First-principles data

Formula, Symmetry, System, Method, Computed band-gap energy [eV]
Sc8InGaAl2N12, P-1, (001)-plane biaxial strain: -4.5%, r²SCAN, 0.84
WNi, P4/mmm, "-3.6% biaxial strain in the (001) plane, other dimensions held", PBE, 0.00